Simulation summary

Formula, Symmetry, Theory, Remark, Total magnetic moment per atom [Bohr magnetons per atom]
V₃Co₅Ni₄, No. 12, r2SCAN, -, 0.3
NiFe₂OF₆, No. 15, r²SCAN+U, -, 0.0
Ca₅SiSb₂, No. 62, r²SCAN+rVV10, -, 0.0
ThPtGe, No. 109, r2SCAN, -, 0.0
HfFe₂Pd₅, No. 123, r2SCAN, -, 0.9
ZrVW₈, No. 166, PBE, -, 0.0
lanthanum aluminum germanide, No. 63, r2SCAN, -, 0.0
MgSn, No. 123, r2SCAN, -, 0.0
BiCrSiO₅, No. 15, PBEsol, -, 0.0
Sr₂PCl, No. 141, r2SCAN, -, 0.0
chlorine oxytrifluoride, No. 8, r²SCAN+rVV10, -, 0.0
La₂Mn₃RuSi₄, No. 12, r2SCAN, -, 0.0
monoclinic LiMnO2, C2/m, PBE, -, 0.0
SmZn₅, No. 216, PBE, 4f moments left out, 0.0
Fe12As5, R32, PBE, -, 1.4
NaTlMnI₄, No. 82, r2SCAN, -, 0.0
Rb₉Mn₂Te₄Cl₅, No. 139, r²SCAN+rVV10, -, 0.0
Hf₃Ni₂Os₃B₂, No. 26, r2SCAN, -, 0.0
zinc aluminum sulfide, No. 112, r2SCAN, -, 0.0
MnAuTe₂, No. 122, r2SCAN, -, 1.0
LaCo₂Ni₂B₄, No. 81, r2SCAN, -, 0.0
CsAuO, No. 139, r²SCAN+rVV10, -, 0.0
LuBiCl₆, No. 11, r²SCAN+rVV10, -, 0.0
Cu2TiAl, Fm-3m, PBE, -, 0.0
BaNi₃O₆, No. 12, r2SCAN, -, 0.0
Ta₂Be₃Sb, No. 194, r2SCAN, -, 0.0
copper(II) hexafluorozirconate, No. 2, r2SCAN, -, 0.0
Ga5As3Te3, Pmm2, r²SCAN+rVV10, -, 0.0
LiMg₄B₃N₆, No. 229, PBE, -, 0.0
BaSiN₂, No. 64, r2SCAN, -, 0.0
ZrPtSn, No. 216, PBE0, -, 0.0
ZnNi₃CoO₄(PO₄), No. 8, r2SCAN, -, 0.1